First-principles data

When La2Mo2Si2C in No. 12 is calculated with r2SCAN, the volume per atom is 19.5 Å³ per atom. We ran r2SCAN on LaCu3Si2 in No. 12 and found that its ρλ figure of merit along the worst transport axis is 32.8 ×10⁻¹⁶ Ω m².